thermal ALD of RuAl on Al-terminated RuAl(100) from Ru(acac)2(CO)2, then Al(CH3)3, doses: 10 Pa for 2 s then 100 Pa for 10 s, with 5 s purges, acac: acetylacetonate / a mean-field microkinetic model on r2SCAN+rVV10//rev-vdW-DF2 (worse than guessing on published processes) (remark: this model missed its lab check; the precursor already loosens a ligand as it lands; the model has no sink for the precursor's carbon, so any that stays limits growth; saturation is unsure, as dense layers rebuild the surface; the cycles deposit an excess of the co-reactant's metal, with solid Al2O3 favoured; the co-reactant alone keeps depositing its own metal) / net Al growth per cycle (400 °C) 32 atoms/nm²
NiAl-on-NiAl(100) thermal ALD (Al-terminated starting surface, Ni(CH2CHCH2)2 pulse then AlH(CH3)2 pulse), doses: 10 Pa for 2 s then 100 Pa for 10 s, with 5 s purges / a mean-field microkinetic model on rev-vdW-DF2 (worse than guessing on published processes) (remark: this model missed its lab check; growth from the precursor alone may be false; the model has no sink for the precursor's carbon, so any that stays limits growth; saturation is unsure, as dense layers rebuild the surface; by-products leave only because the model's crowding weakens their binding; the cycles deposit an excess of the co-reactant's metal, with solid C favoured; the co-reactant alone keeps depositing its own metal; not yet steady) / net Al growth per cycle (200 °C) 2700 atoms/nm² / net Ni growth per cycle (200 °C) 0.00 atoms/nm²
AB-type thermal ALD process (A = NiCp2, B = AlH(CH3)2) for Ni2Al3 on the Al-terminated Ni2Al3(10-11) surface, doses: 10 Pa for 2 s then 100 Pa for 10 s, with 5 s purges / a mean-field microkinetic model on optB88-vdW//rev-vdW-DF2 (worse than guessing on published processes) (remark: this model missed its lab check; the model has no sink for the precursor's carbon, so any that stays limits growth; the cycles deposit an excess of the co-reactant's metal, with solid C favoured; the co-reactant alone keeps depositing its own metal) / net Al growth per cycle (300 °C) 1400 atoms/nm² / net Ni growth per cycle (300 °C) 0.00 atoms/nm² / net Al growth per cycle (400 °C) 13000 atoms/nm² / net Ni growth per cycle (400 °C) 0.00 atoms/nm²
thermal ALD of CuAl2 on Al/Cu-terminated θ-CuAl2(101) from [Cu(iPr-amd)]2, then AlCl3, then H2, doses: 10 Pa for 2 s then 100 Pa for 10 s then 100 Pa for 10 s, with 5 s purges, iPr-amd: N,N'-diisopropylacetamidinate / a mean-field microkinetic model on RPBE//rev-vdW-DF2 (worse than guessing on published processes) (remark: this model missed its lab check; growth from the precursor alone may be false; the precursor already loosens a ligand as it lands; the model has no sink for the precursor's carbon, so any that stays limits growth; saturation is unsure, as dense layers rebuild the surface; no growth of CuAl2; that may be false, as this functional puts deposition too far uphill; not yet steady) / net Al growth per cycle (300 °C) 0.00 atoms/nm² / net Cu growth per cycle (300 °C) 0.14 atoms/nm²